Computed values

Compound & Space group & Case & Functional & Remark & Result \\
\hline
amorphous Ga2O3 & - & Ga atom (bonded to 5 O at 1.85 to 2.06 Å), defect-free, quenched sample 6 & LAK on r²SCAN geometries & such values missed their lab check; a learned potential made the glass & ⁷¹Ga quadrupolar coupling constant C_Q -11.2 MHz \\
cubic RuAl (ruthenium monoaluminide) & Pm$\bar{3}$m & disorder due to antisite defects, chemical long-range order 0.00 (1 ordered, 0 random), spin-polarized from a ferromagnetic start & LDA on PBEsol geometries & a cell changed shape, which a film might not allow; it may no longer have this structure; relaxed without spin & DOS at E$_F$ 0.67 states/(eV atom); E − E$_{perfect}$ per atom 0.333 eV/atom \\
polar orthorhombic Hf$_{0.5}$Zr$_{0.5}$O$_2$ (space group Pca2_1) with 6.25% of the cations replaced by Y and 6.25% by P & - & σ = 0, Hf$_{14}$Zr$_{14}$Y$_2$P$_2$O$_{64}$ SQS (one configuration), monodomain, direction 1 = longest axis, direction 3 = +P defined from the fluorite structure & HSE06 hybrid DFT & not checked against measurements & piezoelectric coefficient d$_{31}$ -9.2 pm/V; piezoelectric coefficient d$_{32}$ -7.0 pm/V; piezoelectric coefficient d$_{15}$ -6.9 pm/V; piezoelectric coefficient d$_{24}$ 7.5 pm/V \\
wet-etch acid hydrolysis of the Si-C bond of Si(OH)$_3$-C$_6$H$_5$ by H$_3$O⁺ in water (cluster model of a low-κ film as made or after plasma) & - & with 3 extra water molecules treated explicitly, 1 mol L⁻¹ etchant, direct pathway involving no adduct & B3LYP-D4/C-PCM & this method missed its lab check; probably too high, as the hydronium must stay beside the bond & Gibbs free energy increase at 25 °C between the two points that define the ωB97M-V barrier 115.0 kJ/mol \\